Crystal; Symmetry; Case; Method; net magnetization [μB/atom]
hexagonal VTaSe4; P-6m2; collinear AFM, moments changing sign from one (0001) plane to the next; PBE+D3(BJ); 0.0